DFT results

DFT-HSE06 gives WCu3Al2 (P63/mmc) a cell volume per atom of 13 Å³ per atom.

PET-OMAD-S (machine-learned potential) predicts that B5PBi2Sb2 (Imm2) has a G_Hill of 63.78 GPa, an E_Hill of 157.3 GPa, a Poisson's ratio (Voigt–Reuss–Hill average) of 0.233, a polycrystalline longitudinal sound velocity of 5.044 km s⁻¹, an isotropic aggregate VS of 2.977 km s⁻¹ and a ΘD (elastic) of 380.3 K.

WC predicts that ordered Si1.5Ge0.5C3 (Cm) (ε_[100] = -2.4%, uniaxial) has a computed minimum direct energy gap of 1.120 eV.

PET-OMat-S (machine-learned potential) gives ordered Mo0.5W0.5TlO4 (Pmmm) (remark: doubtful: it relaxed to a cell whose proportions differ from the given one's by over 8%) a cell volume per atom of 13 Å³ per atom.

DFT (LDA) predicts that ordered AgCl0.5I0.25Br0.25 (Ama2) (remark: doubtful: it includes the strain energy of another functional's geometry) has an E_f of -0.4 eV/atom.

rVV10 gives C6H12AgN2O8 (P-1) a bulk modulus B of 19 GPa.

optB88-vdW predicts that Co2In (P63/mmc) has a computed energy gap of 0.0 eV.

DFT-PBEsol predicts that LiSmS2 (Fd-3m) has an E_f of -1.7 eV/atom.

DFT-HSE06 predicts that ordered Cd0.375Zn0.625S0.75Te0.25 (P3m1) ((0001) in-plane biaxial strain of +0.8%) has a strain perpendicular to the (0001) plane of -0.543 %.

DFT-r2SCAN gives AgCu2SbS4 (I-42m) a cell volume per atom of 21 Å³ per atom.

PET-OMat-S (machine-learned potential) predicts that Ag3Cu4 (I4/mmm) has a lowest zone-centre optic mode frequency (negative when imaginary) of 63.66 cm⁻¹.

DFT-PBEsol gives Li2Si3O7 (Pbcm) (+1.6% uniaxial strain along [100], other dimensions held) a computed energy gap of 5.2 eV.

DFT-r2SCAN predicts that Sr2Ni2SnSi3 (Cm) has a shortest Sr–X distance (X in the first shell) of 3.134 Å and a maximum first-shell bond length around strontium of 3.642 Å.

MVS predicts that ordered Sr0.8Ba0.2O (I4/m) (remark: doubtful) has an effective mass of electrons of 0.52 m₀.

DFT-PBEsol gives Hf3Zr2TaN6 (P3m1) (remark: without LO-TO splitting) a maximum zone-center phonon frequency (no LO-TO splitting) of 668 cm⁻¹.

DFT (LDA) predicts that Hf4CrFe3 (P4/mmm) (remark: doubtful: it includes the strain energy of another functional's geometry) has an E_f of -0.3 eV/atom.

SevenNet-0+D3(BJ) (machine-learned potential) gives Cs2ReF6 (P-3m1) an E_f of -2.5 eV/atom.

MACE-MPA-0 (machine-learned potential) predicts that AlB2-type MnB2 ([1-100]–[0001] shear strain: +1.12%) has a total energy per atom referenced to zero strain of 0.537 meV/atom and a shear component of the stress tensor of 2.149 GPa.

SCAN+rVV10 gives BaBi2In2O7 (R32) (remark: doubtful: it includes the strain energy of another functional's geometry) an E_f of -1.6 eV/atom.

AM05 gives SrSc4Ga5 (P4/mmm) a computed energy gap of 0.0 eV.

HSE06+D3(BJ) gives C54H58Si2 (P-1) (remark: doubtful) a direction-averaged hole mass mh (harmonic mean) of 1.564 m₀.

DFT-HSE06 gives Ga2AlN3 (P3m1) a unit-cell edge length a of 3.157 Å, a length of lattice vector c of 15.35 Å, a calculated density of 5.225 g/cm^3, a mean NN distance of 1.916 Å, a shortest Al–X distance (X in the first shell) of 1.891 Å and a maximum first-shell bond length around aluminum of 1.910 Å.

DFT-r2SCAN gives Mn16SnGe (C2/m) a D(E) averaged from about 0.4 eV below to about 0.4 eV above EF of 1.066 states/eV per atom.

DFT-HSE06 gives CuAs3O8 (C2/m) a computed energy gap of 0.8 eV.

DFT-HSE06 predicts that SnCdTeSe (P4/mmm) has a D(E) averaged from about 0.2 eV below to about 0.2 eV above EF of 0.130 states/eV per atom.

DFT-r2SCAN predicts that PbBiAsS5 (P-1) has a bulk modulus B of 19 GPa.

r²SCAN+D3(BJ) predicts that SnPt3S8 (C2/m) has an effective mass of electrons of 0.50 m₀.

DFT-PBEsol predicts that LiIrNiGa (F-43m) has a mean NN distance of 2.508 Å, a unit-cell edge length a of 5.791 Å and an average distance from the Li site to its 8 nearest neighbors of 2.508 Å.

rev-vdW-DF2 predicts that Sn3Se5Te (Cm) has a calculated density of 6.133 g/cm^3, a mean NN distance of 2.799 Å, a unit-cell edge length a of 12.10 Å, a cell length b of 3.933 Å, a length of lattice vector c of 10.54 Å and a β (conventional cell) of 108.4 degrees.

DFT-PBEsol gives ordered Li2ScAlSe1.5S2.5 (P1) an effective mass of electrons of 1.06 m₀.

DFT-r2SCAN gives AuAg8 (I4/mmm) (+0.5% biaxial strain in the (001) plane) a cell volume per atom of 17 Å³ per atom.

PET-OMat-S (machine-learned potential) predicts that Pb2CaNAs (P4/mmm) has an E_f of -0.1 eV/atom.